Simulation summary

compound, symmetry, system, functional, remark, result
Au2In3, -, "slab cut parallel to the (0001) plane, roughly 13 Å in thickness, outermost In sites occupied by Cu", GAM, -, density of states N(E) averaged over approximately E_F ± 0.2 eV 0.334 states/eV per atom
Nb2W, I4/mmm, "(001) surface, 4.9 Å film", HSE06, doubtful, density of states N(E) averaged over approximately E_F ± 0.2 eV 0.727 states/eV per atom
(101)-oriented Ta5RhPt4 surface, P4/mmm, 11.1 Å thick layer, r²SCAN+SOC, -, density of states N(E) averaged over approximately E_F ± 0.2 eV 0.824 states/eV per atom
(100)-oriented Rb2RuCl4Br2 surface, I4/mmm, 14.2 Å thick layer, PBEsol, -, density of states N(E) averaged over approximately E_F ± 0.2 eV 0.663 states/eV per atom; spin polarisation near the Fermi level -99.90 %; largest atomic spin magnetic moment 1.335 Bohr magnetons